Simulation summary

KLiSeO4 (#216)
functional: LAK
remark: doubtful
hole effective mass (harmonic mean over directions): 2.229 m_0

Ga4SnSb2S (#121)
functional: TASK
hole effective mass (harmonic mean over directions): 0.123 m_0